Simulation summary

KLi2LuSb2 in P-3m1, (11-20) surface, 6.9 Å film; r2SCAN; surface energy 0.5 J/m²
TaV2N in C2/m, (001) surface, 11.3 Å film; LDA (remark: doubtful: it includes the strain energy of another functional's geometry); surface energy 4.0 J/m²
tetragonal Cd₂ZnSeTe₂ in I-4m2, (100) surface, slab thickness = 8.8 Å; PET-MAD-S 1.6 (machine-learned potential); surface energy 0.3 J/m²
tetragonal V₅MoFe₄ in P4/mmm, (110) surface, slab thickness = 4.1 Å; r2SCAN (remark: doubtful); surface energy 2.4 J/m²